Formula & Symmetry & System & Theory & Remark & Result \\
\hline
clean (-111) face of HfO2 in the monoclinic phase & - & Mg atom (bonded to 3 C, and to 3 O of the surface) of intact adsorbed MgCp2, coverage 0.76 per nm² & r2SCAN on r2SCAN+rVV10 geometries & partly dissociated, with a bond stretched by over 18% & ground-state q_Bader(Mg) 1.65 e; atoms-in-molecules (AIM) charge on Mg with the core vacancy present and its charge counted 2.11 e; adsorbate Bader electron gain in the core-hole state (overstates charge transfer) 0.24 \\
MoP & P-6m2 & interstitial Mg & r2SCAN & - & net Bader charge of magnesium 1.54 e; local magnetic moment on Mg 0 μ_B; V_rel 16.9 Å3; minimum Mg-P distance 2.17 angstrom; minimum Mg-Mo distance 2.53 angstrom \\
HfZrO4 & Pc & Mg on Hf's site next to W on Hf's site, polar orthorhombic phase, Hf and Zr in alternate (001) planes, charge 0, atom: Mg with 7 O at 2.04 to 2.44 Å, part of the defect & r2SCAN & - & Mg Bader charge q (ground state) 1.71 e \\
hexagonal Ti3SiC2 & #194 & Mg-for-Ti substitution, the lowest of the inequivalent sites & r2SCAN & - & net Bader charge of magnesium 1.66 e; local magnetic moment on Mg 0 μ_B; V_rel 4.1 Å3; minimum Mg-C distance 2.19 angstrom; minimum Mg-Si distance 2.75 angstrom \\
V2N & P-31m & Mg migration by the vacancy mechanism, on V's site, paired with a vacancy of V & r2SCAN & - & Bader atomic charge of magnesium in the transition-state configuration 1.64 e; transition-state magnesium magnetic moment 0 μ_B; defect relaxation volume in the saddle-point configuration 2.9 Å3; d_min(Mg-N) at the TS 2.06 angstrom \\
c-In2O3 & - & pair made of a Mg-for-In substitution and a Mg-for-In substitution, charge 0, on the In site with 6 O at 2.13 to 2.23 Å, atom: Mg with 6 O at 2.04 to 2.12 Å, part of the defect & r2SCAN & - & Mg Bader charge q (ground state) 1.69 e \\
cubic TiRu & #221 & Mg-for-Ti substitution & r2SCAN & - & net Bader charge of magnesium 1.58 e; local magnetic moment on Mg 0 μ_B; V_rel 0.3 Å3; minimum Mg-Ru distance 2.70 angstrom; minimum Mg-Ti distance 3.03 angstrom \\
4H-SiC & - & pair made of a Mg-for-Si substitution and a C vacancy, 4H polytype, charge -2, on the C site with 4 Si at 1.88 to 1.90 Å and the Si site with 4 C at 1.88 to 1.89 Å, atom: Mg with 3 C at 2.10 to 2.16 Å, part of the defect & r2SCAN & the vacancy's electrons may be shared out unevenly & Mg Bader charge q (ground state) 1.57 e \\
added Mg atom in a-SiOCN (11% H) & - & charge +1, mean over cells' lowest sites & r2SCAN & the glass is a bond-switching model; charge or spin leaves the guest in some cells & Mg Bader charge 1.54 e; total spin magnetic moment 1 μ_B \\
Mg_i in amorphous WO3 & - & charge +2, mean over cells & r2SCAN & a learned potential made the glass & Bader charge of Mg at the start of migration 1.79 e; initial-state total magnetic moment for migration 0.0 μ_B; NN distance of Mg (initial state, IS, of the migration path) 1.96 angstrom; strain energy of the amorphous host at the initial state of the hop 1.54 eV \\
rhombohedral AlLaO3 & #167 & pair made of a Hf-for-Al substitution and a Mg-for-Al substitution, charge 0, atom: Mg with 6 O at 1.95 to 2.01 Å, part of the defect & r2SCAN & - & Mg Bader charge q (ground state) 1.66 e \\
Mg_i in amorphous Ti47N33O20 & - & relaxed from the largest voids, mean over sites & r2SCAN & a learned potential made the glass & Bader charge of Mg at the saddle point of the lowest-barrier hop 1.71 e; V_B(Mg) at the TS of the lowest-E_a hop 5.0 Å3; magnetic moment of Mg at the saddle point of the lowest-barrier hop 0 μ_B; minimum Mg–neighbour separation at the saddle point of the most facile hop 1.91 angstrom \\
Mg atom occupying an W site in amorphous W36Si14N50 & - & mean over sites & r2SCAN & a learned potential made the glass & Mg Bader charge 1.68 e; atoms-in-molecules (AIM) volume of Mg 5.3 Å3; Mg magnetic moment 0 μ_B; distance from Mg to its nearest neighbor 2.03 angstrom \\